DFT results

Calculations on the reaction Pd(CH3CN)* + 2 Cl* → Pd vacancy + PdCl2(CH3CN)(g) at a top Pd atom (originally bonded to 4 Cl) on (110) surface of α-PdCl2 (1.55 nm² surface cell) with HSE06-D3(BJ)//r2SCAN+rVV10 (remark: not checked against measurements; a state may be metastable) yield a ΔE_des of the etch product of 4.26 eV.
Calculations on the reaction Zr(tfac)* + 3 F* → ZrF3(tfac)(g) (tfac = trifluoroacetylacetonate) at the added Zr atom (originally bonded to 6 F) on β-ZrF4(100) plus one ZrF4 formula unit (1.54 nm² surface cell) with HSE06-D3(BJ)//r2SCAN+rVV10 (remark: not checked against measurements) yield a ΔE_des of the etch product of 2.24 eV.
Calculations on the reaction Cu(PEt3)2* + 2 Cl* → Cu vacancy + CuCl2(PEt3)2(g) at a top Cu atom (originally bonded to 4 Cl) on CuCl2(001) (1.67 nm² cell) with HSE06-D3(BJ)//r2SCAN+rVV10 (remark: not checked against measurements; a lower magnetic state may exist; a state may be metastable; a structure isn't fully relaxed; another spin state is close in energy; includes a change of distant moments; its electronic state is in doubt) yield a ΔE_des of the etch product of 2.46 eV.
With r2SCAN+rVV10, we obtain for the reaction In(CH3COO)* + 2 F* → In vacancy + InF2(CH3COO)(g) at a top In atom (originally bonded to 3 O and 3 F) on fluorinated In2O3(111) surface of the bixbyite phase at a F coverage of 3.4 nm⁻² (1.78 nm² surface cell) (remark: not checked against measurements; a state may be metastable) a ΔE_des of the etch product of 6.13 eV.
Calculations on the reaction HfH3* + F* → HfH3F(g) at the added Hf atom (originally bonded to 6 F) on HfF4(100) with one added HfF4 unit (1.52 nm² surface cell) with rev-vdW-DF2//r2SCAN+rVV10 (remark: not checked against measurements) yield a ΔE_des of the etch product of 2.21 eV.
Calculations on the reaction AlCl3(PEt3)2* + 3 H* (on O) → Al vacancy holding 3 H + AlCl3(PEt3)2(g) at a top Al atom (originally bonded to 3 O) on pristine α-Al2O3(0001) (1.37 nm² surface cell) with r2SCAN+rVV10 (remark: not checked against measurements; a state may be metastable; crowded by its periodic images) yield a ΔE_des of the etch product of 2.76 eV.
With HSE06-D3(BJ)//r2SCAN+rVV10, we obtain for the reaction Sn(CH3COO)3* + F* → Sn vacancy + SnF(CH3COO)3(g) at a top Sn atom (originally bonded to 6 F) on SnF4(001) (1.65 nm² cell) (remark: not checked against measurements) a ΔE_des of the etch product of 3.54 eV.
With rev-vdW-DF2//r2SCAN+rVV10, we obtain for the reaction Zn(PMe3)* + 2 F* → ZnF2(PMe3)(g) at the added Zn atom (originally bonded to 5 F) on ZnF2(110) with one added ZnF2 unit (1.65 nm² surface cell) (remark: not checked against measurements; a state may be metastable) a ΔE_des of the etch product of 2.75 eV.